Calculated properties

formula; system; functional; θ_max(C–Al–P) [degrees]
gaseous AlMe3(PH3)⁺; doublet, cation of: trimethyl(phosphine)aluminium; ωB97X-D3(BJ); 107